{"formula": "orthorhombic AgCu₃K₂Cs₂", "sg": "Pmm2, #25", "xc": "r2SCAN+SOC", "energy of formation [eV/atom]": 0.31}
{"formula": "ZnTe", "sg": "P6422", "measured": "ZnTe (F-43m): formation enthalpy = -28.1 kcal/mol, or -0.609 eV/atom (298 K)", "xc": "PET-OMAD-S (machine-learned potential)", "energy of formation [eV/atom]": -0.28}
{"formula": "trigonal SnScIO₆", "sg": "P312, #149", "xc": "WC", "remark": "doubtful: it relaxed to a cell whose proportions differ from the given one's by over 8%", "energy of formation [eV/atom]": -1.67}
{"formula": "tetragonal In₂Co₂Sr", "sg": "I4/mmm, #139", "xc": "AM05", "energy of formation [eV/atom]": 0.07}